crystal; space group; functional; maximum local spin moment [Bohr magnetons]
rhombohedral LaCuF₆ (lanthanum copper fluoride); R-3m; HSE06; 1.212